First-principles data

When Ta6V2Pd (Immm) (+1% uniaxial strain along [010]) is calculated with r2SCAN meta-GGA, the distance from tantalum to the furthest atom in its first coordination sphere is 3.284 angstrom and the mean transverse normal strain is -0.323 %.